Calculated properties

r2SCAN+rVV10//rev-vdW-DF2 gives splitting of CH₃C(C)CC(CH)CH₃* into co-products CH₃C(C)CH* and CH₃CC* on the (101̄1) face of ruthenium (remark: not checked against measurements) a reaction energy (each species adsorbed separately) of -0.58 eV.
rev-vdW-DF2//r2SCAN+rVV10 predicts that the reaction Si(OH)(OtBu)3 → Si(OH)(OtBu)2* + OtBu* (Si(OH)(OtBu)3 = tris(tert-butoxy)(hydroxy)silane) on bare Mo(110) slab (slab cell with a surface area of 1.12 nm²) (remark: not checked against measurements) has a reaction energy (from the separated reactants to the adsorbed products, with the surface annealed) of -2.84 eV.